Simulation summary

Q: What does RPBE//rev-vdW-DF2 give for CH2C(CH2)NCHCHN adsorbed on the (100) facet of NiAl with Al as the terminating layer (remark: the same calculation in rev-vdW-DF2 missed its lab check)?
A: The formation energy (against CH4(g), NH3(g) and H2(g)) is 5.51 eV.